Computed values

crystal	symmetry	system	functional	remark	surface energy [J m-2]
marcasite iron ditelluride(010) surface	-	9.2-Å-thick slab	PET-OMat-S (machine-learned potential)	-	0.67
BaAg2S2(10-11) surface	P-3m1	13.5-Å-thick slab	DFT-PBE	-	0.50
BaSnS2(010) surface	P2_1/c	18.0-Å-thick slab	PBE+D3	-	0.38
ordered InP0.6As0.4(100) surface	I-4m2	6.4-Å-thick slab	TPSS	doubtful: it includes the strain energy of another functional's geometry	0.56